{"compound": "CuAg2NiO4", "space_group": "No. 10", "method": "r²SCAN", "minimum first-shell distance around Ag [Å]": 2.068, "distance from silver to the furthest atom in its first coordination sphere [Å]": 2.087}
{"compound": "Ni5AgCo2", "space_group": "No. 3", "method": "r²SCAN", "minimum first-shell distance around Ag [Å]": 2.547, "distance from silver to the furthest atom in its first coordination sphere [Å]": 2.583}